Calculated properties

Compound  Space group  Case  Functional  Ionisation energy [eV]
(11-20)-oriented AlGaInAs3 surface  P3m1, No. 156  6.2 Å film  LDA  5.25
(11-20)-oriented In2CS surface  R3m, No. 160  5.8 Å film  PBE  4.76
(11-20)-oriented ZnMgO2 surface  P3m1, No. 156  8.2 Å film  PBEsol  5.63
In2NCl  Pmn21  sheet, 2 layers  PBE+D3(BJ)  5.79